With r2SCAN molecular dynamics, we obtain for one impact of a neutral 50 eV Ar atom on Mo(110), with half a layer of O in threefold hollows (2×1) (incident along the normal, aimed at a point 0.1 Å from the middle of the widest gap between the top atoms, on a line that passes 1.57 Å from Mo 0.1 Å below the top and 1.60 Å from Mo 0.1 Å below the top, slab at 0 K, at the moment of the greatest force on the projectile) (remark: one trajectory, not a mean) a force on the incident particle of 71.5 eV/Å, a projectile–Mo nearest-neighbor distance of 1.47 Å, a projectile depth below the topmost host atom (negative if above) of 0.95 Å and a kinetic energy of the projectile of 2.28 eV. With HSE06 on r2SCAN geometries, we obtain for a Ga atom (bonded to 4 O; 3.82 Å from the defect) at an O vacancy with one H 4.0 Å away (charge +1; as H on metal; the missing O was bonded to 3 Ga; the metals nearest to the vacant site are Ga at 1.7 Å, Ga at 2.1 Å, Ga at 2.4 Å, Ga at 3.0 Å and Ga at 3.4 Å) in non-crystalline Ga-Zn oxide of metal composition Ga:Zn = 5:1 (remark: such values missed their lab check; a learned potential made the glass; includes a lasting rearrangement of the glass) a ⁷¹Ga quadrupolar coupling constant C_Q of -17.5 MHz. Calculations on Pca2₁ Hf₀.₅Zr₀.₅O₂ with 6.25% Er on cation sites, compensated by vacancies on 1.56% of O sites (ε = 0% (biaxial), (001) film, Hf₁₅Zr₁₅Er₂O₆₃ SQS supercell, uniform P reversal along the tetragonal-mediated path) with LDA (remark: the same calculation in r2SCAN+rVV10 missed its lab check; real films switch at far lower fields) yield an intrinsic coercive field from max. dE/dP along the path, forward switching of 9.9 MV/cm and a theoretical intrinsic coercivity from the steepest slope of the polarization-reversal path, backward of 7.8 MV/cm. With r2SCAN, we obtain for an O vacancy near the interface of amorphous Al2O3 on amorphous SiO2 (0.9 Å into the amorphous SiO2 from interface 1, total charge +1, reaction: Si-H-Si → Si-Si + H on a nearby anion) (remark: one path at one site in one model; only H's modes are counted; not checked against measurements) a ΔZPE of the forward barrier for H of -0.091 eV, a ΔE_ZPE‡ (forward, D) of -0.064 eV, a ZPE(transition state) − ZPE(final state) for hydrogen of -0.158 eV, a ΔE_ZPE,rev (D) of -0.112 eV, a ZPE correction to the reaction energy (H) of 0.067 eV and a zero-point energy contribution to ΔE of reaction, with deuterium of 0.047 eV. With r2SCAN, we obtain for a regular Ge-Ge bond with added H and OH near the interface of GeO2 on Ge(001) (at a depth of 1.1 Å in the Ge from interface 1) (remark: one site in one model; a lower structure may be missing; not checked against measurements) a passivation reaction energy (negative = exothermic) with H₂ and O₂ molecules as reservoirs, EF at mid-gap of Ge of -2.29 eV and a passivation reaction energy (negative if exothermic) from H2O (Fermi level at mid-gap of Ge) of 0.19 eV. With r2SCAN on HSE06 geometries, we obtain for N(O)–Al(Zr) in hafnium zirconium oxide HfZrO₄ (Pc) (polar orthorhombic phase, Hf and Zr in alternate (001) planes, charge -1, spin 1/2, on the O site with 1 Hf and 2 Zr at a mean 2.11 Å, about C1 symmetry, nucleus: N with 1 Al at 1.97 Å, 1 Hf at 2.22 Å and 1 Zr at 2.25 Å, part of the defect and with the most spin) (remark: in a test radical the isotropic part was over 25% off the all-electron value) an a_iso(¹⁴N) of 47.7 MHz and an axial part b of the ¹⁴N hyperfine interaction (A∥ = a_iso + 2b) of 38.1 MHz. Calculations on an O atom (bonded to 4 Ga at 1.91 to 2.08 Å; 0.2 Å from the defect's centre; 1.4 Å into the GaN from the interface at the Ga face (0001) of GaN) at an N vacancy (charge +3; 1.3 Å into the GaN from the interface at the Ga face (0001) of GaN) in a stack of SiO2 on the polar faces of GaN with r2SCAN ΔSCF on HSE06 geometries (remark: atoms' shifts narrowly missed their lab check; one small model of the interface; includes a wider rearrangement of the stack; atoms move off their sites; includes this model's interface dipole; not converged with the cell's size) yield an O 1s core-level shift with respect to the mean binding energy in the interior of a-SiO₂ without the defect of 1.28 eV. Calculations on a surface O atom (bonded to Ga and In, and to Hf of the adsorbate; 0.3 Å below the adsorbate-free surface's top heavy atom) beside the adsorbed product of the step O-Hf(NEtMe)3* + H2O → O-Hf(NEtMe)2(OH)* + HNEtMe (earlier: Hf(NEtMe)4 binds at O-H and loses NEtMe as HNEtMe) on a-InGaZnO₄ (6.9 OH/nm²) (surface coverage 0.86 nm⁻²) with r2SCAN on r2SCAN+rVV10 geometries (remark: one small patch, and a learned potential made the glass; the surface is metastable, as it has a lower form; the product may have lower forms) yield a ground-state q_Bader(O) of -1.27 e and a Q_Bader of O (final state, incl. core-hole charge) of -0.78 e.